[r²SCAN] W5Mo3 (111) (P4/mmm): vacuum work function = 4.46 eV
[r²SCAN+rVV10] Zr3SiN (011) (Cmcm): vacuum work function = 3.66 eV
[r²SCAN] CaCu2Si2 (112) (I4/mmm): vacuum work function = 4.28 eV
[r²SCAN+rVV10] PdRh2Nb4Se12 (40-3) (C2/m): vacuum work function = 5.42 eV
[r²SCAN] Nb2B3 (Cmcm), (101) surface: vacuum work function = 4.22 eV
[r²SCAN+rVV10] Ba3CuAu2 (101) (Pnma): vacuum work function = 2.49 eV
[r²SCAN+rVV10] ZrSeCl (Pmmn), (001) surface: vacuum work function = 4.98 eV
[r²SCAN+rVV10] alpha-tantalum hemicarbide (01-13) (P-3m1): vacuum work function = 4.16 eV